First-principles data

Formula; Symmetry; System; Method; Remark; Result
BeAg2SiSe4; I-4, tetragonal; temperature: 300; PBEsol; -; lattice thermal conductivity along c at 300 K by the Boltzmann equation in PBEsol 0.72 W/(m K)
aluminum selenide Al2Se3; Cc, monoclinic; -; r2SCAN; -; lattice thermal conductivity in its best direction at 300 K by the Boltzmann equation in r2SCAN 6.94 W/(m K)
zirconium gold oxide Zr3AuO; Cmcm, orthorhombic; -; Boltzmann equation in r²SCAN; "without scattering by electrons; metallic, and in good metals electrons carry most of the heat; the lattice part leaves out scattering by electrons, so may be too high"; "ratio of the best direction's lattice thermal conductivity to the worst's at 300 K by the Boltzmann equation in r2SCAN 1.49; lattice thermal conductivity in its worst direction at 300 K by the Boltzmann equation in r2SCAN 3.55 W/(m K); mean lattice thermal conductivity in r2SCAN at 300 K 4.3 W/(m K)"
Mg2InN; Cmcm; -; r2SCAN; -; volume 17 Å³/atom
hafnium carbide Hf6C5; C2/m, monoclinic; -; r2SCAN; -; "plasma energy in r2SCAN 3.83 eV; resistivity at 300 K of a square wire 8 nm wide in r2SCAN 29.6 μΩ cm; phonon-limited resistivity at 77 K by Ziman's formula in r2SCAN 1.58 μΩ cm; Drude lifetime of the electrons at 300 K in r2SCAN 19.4 fs; rise of the phonon-limited resistivity with temperature at 300 K in r2SCAN 0.482 % per K; ratio of the highest to the lowest resistivity by direction 1.44"
ruthenium germanide Ru3Ge7; Im-3m, cubic; (211) facet; r2SCAN; -; surface energy 1.2 J/m2
Ni-Pd-Sn compound Ni7PdSn8; P-1, triclinic; (01-1) facet, no spin; r2SCAN; -; surface energy 1.1 J/m2
lanarkite-type Pb2O5Se; -; -; AMSET (on r²SCAN's bands); -; "mobility of electrons in the photodiode 10.0 cm²/(V s); mobility of holes in the photodiode 1.5 cm²/(V s)"